| Crystal | Space group | Case | Method | Result |
|---|---|---|---|---|
| Sn3GeO8 | P-4m2 | at 2.5 GPa | DFT-LDA | direction-averaged optical dielectric constant 3.951; isotropically averaged refractive index n(λ → ∞) 1.988; birefringence Δn (ne − no) 0.013 |
| orthorhombic ordered KNa0.5Li0.5ZnTe2 | #21 | - | r2SCAN+D3(BJ)-ATM | direction-averaged optical dielectric constant 5.598; isotropically averaged refractive index n(λ → ∞) 2.366 |